Computed values

Compound & Symmetry & Method & Volume [A^3/atom] \\
\hline
CaPbBr4 & Fdd2 & optB86b-vdW & 34.2 \\
TiTa4W & P4/mmm & r²SCAN+rVV10 & 17.4 \\